Calculated properties

near-interfacial V_O in model 2 of an amorphous HfO2/SiO2 bilayer, both layers amorphous, 1.0 Å into the amorphous HfO2 from interface 1, total charge +2, reaction: H in the O vacancy + H on a nearby anion → the vacancy + H2
functional: HISS
remark: one path at one site in one model; the reactants have a lower arrangement; not checked against measurements
forward barrier: 0.91 eV
reaction energy (final less initial state): 0.69 eV

reaction 1/3 [CuI]3(g) + 1/4 SiH4(g) → Cu(s) + 1/4 SiI4(g) + 1/2 H2(g)
functional: optB88-vdW//rev-vdW-DF2
remark: this method missed its lab check, putting depositions too far uphill
electronic reaction energy: -0.52 eV
reaction free energy with each gas at 1 bar (200 °C): -0.51 eV
reaction free energy with each gas at 1 bar (300 °C): -0.51 eV
reaction free energy with each gas at 1 bar (400 °C): -0.50 eV